Simulation summary

Crystal	Symmetry	Theory	Remark	Energy of mixing from LaCu5 and LaPt5 in the P6/mmm structure [meV/atom]
orthorhombic LaCu2Pt3	Cmmm, #65	RPBE	doubtful: it includes the strain energy of another functional's geometry	-128.5